With DFT (PBEsol), we obtain for corundum-type V2O3 [R-3c] (-1% biaxial strain in the (11-20) plane) a magnetization M of 0.4 μB/atom. Calculations on Co4Ga [I4/m] (spins ferromagnetic) with HSE06 hybrid DFT yield a magnetization M of 1.3 μB/atom. With DFT (PBEsol), we obtain for PtCo₄Fe [No. 191] (+1.5% shear strain between [0001] and [11-20]) a magnetization M of 1.6 μB/atom. With DFT (PBEsol), we obtain for Pb₅CoGd [No. 123] (on the lattice of GdCoIn5) a magnetization M of 1.0 μB/atom. Calculations on CoZn [P4/mmm] with vdW-DF-cx (remark: doubtful) yield a magnetization M of 0.5 μB/atom. With DFT (PBEsol), we obtain for TiMoVO6 [P-31c] (on the lattice of TiMoTaO6) a magnetization M of 0.3 μB/atom. With MS1, we obtain for Sn₂IrU [No. 71] a magnetization M of 0.6 μB/atom. Calculations on FeScO₃ [No. 167] with rSCAN yield a magnetization M of 1.0 μB/atom.